Calculated properties

Within DD-RSH-CAM, a H atom occupying a Se lattice site (HSe) in monoclinic diarsenic triselenide in P2$_1$/c (Wyckoff position 4e, coordinated by 2 As at 2.41 Å on average) (remark: a charge may not be stable; this method missed its lab check) is found to have a donor level (+1/0) above E$_v$ of 1.01 eV, a donor ionization energy (+1/0) of 1.18 eV, an acceptor ionization energy (0/-1) of 1.20 eV and an acceptor level (0/-1) below E$_c$ of 0.99 eV.